At the r2SCAN level, a (210)-oriented surface of AlCa$_5$SiSb in Ima2, No. 46 shows a specific surface energy of 0.71 J/m2.
At the r2SCAN level, a (20$\bar{1}$)-oriented surface of Y$_2$GeO$_5$ in C2/c, No. 15 shows a specific surface energy of 1.03 J/m2.
At the r2SCAN level, the (211) surface of K3NaO in Pm-3m shows a specific surface energy of 0.01 J/m2.
At the r2SCAN level, a (100)-oriented surface of Sn$_3$Ga$_{16}$Zn$_5$SbAs$_{23}$ in P1, No. 1 shows a specific surface energy of 0.63 J/m2.
At the r2SCAN level, a (1$\bar{1}$0)-oriented surface of Al$_{13}$AgNa$_2$Te$_{20}$ in P1, No. 1 (remark: may be polar) shows a specific surface energy of 0.23 J/m2.
At the r2SCAN level, a (111)-oriented surface of FeMnVSi in F$\bar{4}$3m, No. 216 (no spin) shows a specific surface energy of 3.59 J/m2.
At the r2SCAN level, the (112) surface of Bi2ZnO4 in P4/ncc shows a specific surface energy of 0.46 J/m2.
According to r2SCAN, a (100)-oriented surface of Al$_{12}$Hg$_4$Mg$_{13}$ in I$\bar{4}$3m, No. 217 has a specific surface energy of 0.65 J/m2.
At the r²SCAN+rVV10 level, a (20$\bar{2}$1)-oriented surface of RhAuS$_2$ in P6$_3$/mmc, No. 194 (remark: may be polar) shows a specific surface energy of 1.04 J/m2.
According to r²SCAN+rVV10, a (111)-oriented surface of PtRbCs$_3$Te in Pmn2$_1$, No. 31 has a specific surface energy of 0.29 J/m2.
According to r2SCAN, a (001)-oriented surface of PdZn$_2$O$_4$ in P4$_1$22, No. 91 has a specific surface energy of 1.45 J/m2.
At the r²SCAN+U+rVV10 level, the (211) surface of Cu2InO4 in I41/a shows a specific surface energy of 1.45 J/m2.
According to r2SCAN, a ($\bar{1}$11)-oriented surface of ordered Hf$_{0.75}$Zr$_{0.25}$O$_2$ in P1, No. 1 has a specific surface energy of 1.25 J/m2.
According to r2SCAN, a (100)-oriented surface of GaZnMgS$_3$Cl in P2$_1$/c, No. 14 has a specific surface energy of 0.03 J/m2.
According to PBEsol, the (10-12) surface of Hf3GeB4 in P-6m2 has a specific surface energy of 2.80 J/m2.
According to r2SCAN, a (015)-oriented surface of Ni$_2$BaP$_4$ in Fddd, No. 70 (no spin) has a specific surface energy of 0.72 J/m2.
According to r2SCAN, a (100)-oriented surface of InB$_3$P$_4$ in I$\bar{4}$2m, No. 121 has a specific surface energy of 0.56 J/m2.
At the r²SCAN+rVV10 level, a (112)-oriented surface of Al$_3$Ir$_4$Li in I4/mmm, No. 139 shows a specific surface energy of 2.95 J/m2.
According to r²SCAN+rVV10, a (0001)-oriented surface of Ga$_2$Lu$_2$SrOS$_6$ in P312, No. 149 has a specific surface energy of 0.72 J/m2.
According to r2SCAN, a (010)-oriented surface of TaYLa$_2$O$_5$Se$_2$ in Cmcm, No. 63 has a specific surface energy of 0.28 J/m2.
According to r2SCAN, a (10$\bar{1}$1)-oriented surface of Cu$_3$Mg in R3m, No. 160 has a specific surface energy of 1.41 J/m2.
According to r2SCAN, the (111) surface of Er2Pd2O7 in Fd-3m (remark: may be polar) has a specific surface energy of 1.66 J/m2.
At the r2SCAN level, a (110)-oriented surface of Zn$_{16}$S$_{15}$ in I$\bar{4}$3m, No. 217 shows a specific surface energy of 0.47 J/m2.
According to r2SCAN, the (001) surface of ScNi3 in Cmcm has a specific surface energy of 2.13 J/m2.
According to r2SCAN, a (11$\bar{2}$2)-oriented surface of NbLi$_2$F$_6$ in P$\bar{3}$1m, No. 162 has a specific surface energy of 0.40 J/m2.
According to r2SCAN, the (0001) surface of TiNbMo in P3m1 has a specific surface energy of 2.43 J/m2.
At the r2SCAN level, a (110)-oriented surface of Ac$_3$GeS$_2$ in C2/c, No. 15 shows a specific surface energy of 0.87 J/m2.
According to r2SCAN, a (10$\bar{1}$2)-oriented surface of α-Ti in P6$_3$/mmc, No. 194 has a specific surface energy of 2.18 J/m2. When Ti (P63/mmc) is measured, the mean surface energy is 1.7 J/m².
At the r2SCAN level, the (10-10) surface of Mn13Ge2I24 in P-3 shows a specific surface energy of 0.12 J/m2.
According to r2SCAN, a (110)-oriented surface of Zn$_9$Au$_2$Pd$_6$Ir in Cmmm, No. 65 has a specific surface energy of 1.40 J/m2.
At the r2SCAN level, a (0001)-oriented surface of Al$_2$Ta$_4$C$_3$ in P$\bar{3}$m1, No. 164 shows a specific surface energy of 1.69 J/m2.
According to r2SCAN, a (11$\bar{2}$2)-oriented surface of Co$_6$TiGe$_6$ in P6/mmm, No. 191 has a specific surface energy of 1.59 J/m2.